When orthorhombic O2 S1 Sb2 (Pnnm) is calculated with HSE06, the net magnetization is 0.0 Bohr magnetons per atom.